DFT results

TASK on r2SCAN geometries run on GaP (space group F-43m) doped with 7.7×10²⁰ cm⁻³ Mg occupying 3.12% of the Ga sublattice, neutral dopants in a periodic supercell, undoped r2SCAN lattice parameters, without SOC (remark: the same calculation in HSE06 missed its lab check) finished: calculated shift in bandgap energy from the undoped to the doped crystal (host-like band edges) = -0.011 eV
PBEsol ΔSCF on r2SCAN+rVV10 geometries run on bare Mo(110) surface, C atom (bonded to 2 F, and to 3 Mo of the surface) of intact adsorbed CF2, adsorbed at an areal density of 0.89/nm² (remark: not checked against measurements; at best metastable, as a reacted form is lower) finished: work-function-corrected C 1s binding energy shift vs. C with 2 bonded F neighbours in CF₂ vapour (Φ of the adsorbate-free surface added) = -6.57 eV
r2SCAN with HSE06 band edges run on zinc-blende ZnS, Re incorporated on the Zn sublattice (Re_Zn), μ_Re = 0 eV and μ_Zn = 0 eV, referenced to the elements (remark: an unsure finite-size correction; not checked against measurements) finished: charge-state +3 formation energy (EF at the VB maximum) = 1.43 eV
r2SCAN + Landauer transport run on Co at the Σ9 (221)[11̄0] symmetric tilt grain boundary in fcc Ir, sitting substitutionally on Ir positions, solute excess counted as 2.25 solute atoms per nm² (remark: this method missed its lab check on pure metals' clean boundaries; the functionals differ widely on the added resistance; what a magnetic solute adds depends strongly on the functional; may not be converged) finished: ΔRA relative to the clean boundary = 0.124 fΩ m², specific resistance (resistance × area) = 0.758 fΩ m², mean reflection coefficient for electrons = 59.7 %, conductance per area from the Landauer formula = 0.7883 ×10¹⁵ S/m²
r2SCAN + T-matrix and Boltzmann transport run on corundum-type Ga₂O₃, Cu incorporated on the Ga sublattice (Cu_Ga), neutral charge state, spin moment 2 μB, defect density 1×10²⁰ cm⁻³, within the RTA at 300 K (remark: this method missed its lab check; leaves out scattering by the defect's spin or reorientation) finished: phonon frequency f_50 at 50% of the accumulated κph = 2.6 THz, phonon mean-free-path threshold below which 50% of heat conduction occurs = 70 nm
transition-state theory with Eckart tunneling on ωB97M-V//ωB97X-D3(BJ) run on gas-phase oxidative addition CuCp + CH3CH2I → Cu(C2H5)CpI (remark: this method missed its lab check on rates; overstated, as the saddle lies below the reactants; may be far slower at low pressure; backside and radical paths weren't searched) finished: log10 of the high-pressure-limit rate constant (cm³ molecule⁻¹ s⁻¹) at 100 °C = -10.9, log10 of the high-pressure-limit rate constant (cm³ molecule⁻¹ s⁻¹) at 200 °C = -11.6, log10 of the high-pressure-limit rate constant (cm³ molecule⁻¹ s⁻¹) at 300 °C = -12.0, log10 of the high-pressure-limit rate constant (cm³ molecule⁻¹ s⁻¹) at 400 °C = -12.2
RPBE//rev-vdW-DF2 run on reaction Rh(EtCp)(chd)* → Rh(cyclo[CH2CHCHCHCHCH])(EtCp)* + H* on Rh(211) precovered with 11.2 H per nm², 1.78 nm² cell, chd: 1,3-cyclohexadiene (remark: the barrier may be far too high, as the path may not begin at the reactant's lowest pose; only an estimate, as no saddle converged; further bonds break past the saddle) finished: apparent activation energy relative to the gas-phase reactant = 1.55 eV
HSE06 at r2SCAN's lattice run on monoclinic ZrO₂, Mg incorporated on the Zr sublattice next to N incorporated on the O sublattice (Mg_Zr–N_O), charge +3, at a 3-fold site of O, C1 symmetry, local vibrational mode: the highest of 3 (remark: its lab check passed, but had no case like this) finished: mode frequency (harmonic) = 1402 cm^-1
r2SCAN on r2SCAN+rVV10 geometries run on unsupported 6-cation-layer Hf₀.₅Zr₀.₅O₂ (101) slab cleaved from the tetragonal P42/nmc phase, indexed on a 3.6 × 3.6 × 5.2 Å cell, Hf and Zr in alternate planes, bare, doped with 1 La for Hf and 1 F for O per 45 Å² cell, dopants in the second cation layer (remark: not checked against measurements; includes a move of the F to the surface) finished: energy of solution of La from hexagonal La₂O₃ and HF, releasing monoclinic HfO₂ and H₂O = -1.150 eV per La, change in vacuum-level offset upon doping (face nearer the dopants minus far face) = -0.15 eV
HSE06 on r2SCAN+rVV10 geometries run on rock salt ZnS with Ca on 25% of the cation sites, stress-free, one quasi-random Zn36Ca12S48 cell (remark: not checked against measurements) finished: ΔEv relative to wurtzite (anion alignment) = 0.30 eV, ΔCBM vs. wurtzite, anion alignment = -0.28 eV
TASK run on interstitial hydrogen near the interface between HfSiO₄ and Si(001), d = 0.2 Å into a-HfSiO₄ from interface #1, Si(001) (upper face)/HfSiO₄, CN = 1 (to Si) for q = +1, CN = 1 (to Si) for q = -1 (remark: one site in one model; one charge is only metastable; not converged with the cell's size; its depth differs with its charge; the same calculation in HSE06 missed its lab check) finished: (+1/-1) charge transition level above the Si VBM = 1.14 eV
PBEsol run on hydroxylated (1̄11)-oriented monoclinic HfO₂ surface with 2.3 × 10¹⁴ terminal and 2.3 × 10¹⁴ bridging OH per cm², band of the antisymmetric Hf-O stretch of O bonded to two Hf and Mo (one mode per cell) at the reacting site before the step O-MoF5* + H2O → O-MoF4(OH)* + HF (earlier: MoF6 binds at O-H and loses F as HF), cell area 1.3 nm² (remark: other bonds also changed, which the equation doesn't show) finished: mean length of the bonds involved in the stretch = 2.156 Å